First-principles data

A surface Ge atom (bonded to 3 Ge, and to N of the adsorbate; 0.6 Å below the adsorbate-free surface's top heavy atom) beside intact adsorbed HNMe2 on bare (100)-oriented germanium surface with asymmetric dimers in a primitive (2×2) pattern (coverage 0.78 per nm²) was studied in PBEsol ΔSCF on r²SCAN+rVV10 geometries (remark: a 3p hole stands in for the 3d one), where its core-level Ge 3d5/2 binding energy (from the vacuum level of the adsorbate-free surface, calibrated to one measured line) equals 34.15 eV and its core-level Ge 3d5/2 binding-energy shift (relative to the substrate's own line) equals 0.33 eV.